According to GGA-PBEsol, CrGaO$_{3}$ (R32, no. 155) ((0001) in-plane biaxial strain of +2.25%) has a volume of 10 Å³ per atom. According to DFT-LDA, a sheet of InTe (-2% biaxial strain in its plane) has a lowest optical phonon at the zone centre (negative if imaginary) of 31.44 cm⁻¹. At the GGA-PBEsol level, CaMgMn$_{2}$Bi$_{4}$ (Pmm2, no. 25) shows a volume of 25 Å³ per atom. According to GGA-PBE, Cr$_{2}$SbBi (P$\bar{6}$m2, no. 187) has a magnetic moment of 1.5 μB per atom. At the GGA-PBE level, RbNaHI (P4mm, no. 99) (+1% [001] uniaxial strain) shows an energy relative to the unstrained cell of 0.221 meV/atom and a uniaxial stress, positive in tension of 0.222 GPa. According to GGA-PBEsol, FeAu$_{2}$Ni (P4/mmm, no. 123) (remark: not the ground state) has a magnetic moment of 0.9 μB per atom. According to GGA-PBEsol, SiGe (P3m1, no. 156) has a volume of 21 Å³ per atom. At the DFT-LDA level, rammelsbergite (NiAs2) (Pnnm) shows a formation energy of -0.3 eV per atom. At the GGA-PBE level, a 2D form of VTeSe shows a magnetic moment of 0.3 μB per atom. According to DFT-LDA, In2AsSb (P-4m2) (-1.5% biaxial strain in the (100) plane) has a volume of 30 Å³ per atom. At the PBE+D3(BJ) level, Mo$_{3}$WSe$_{8}$ (Pmm2, no. 25) (+1.5% biaxial strain in (010), no Poisson relaxation) shows a hole mass (harmonic mean over directions) of 0.842 m_e, an energy relative to the unstrained cell of 5.719 meV/atom and a mean in-plane stress, positive in tension of 3.234 GPa. At the DFT-LDA level, Hf$_{3}$Nb$_{2}$C$_{5}$ (R$\bar{3}$m, no. 166) ((0001) in-plane biaxial strain of +2.4%) shows a density of states within about 0.2 eV of the Fermi level of 0.272 states/eV per atom, an energy relative to the unstrained cell of 23.84 meV/atom and a mean in-plane stress, positive in tension of 13.44 GPa.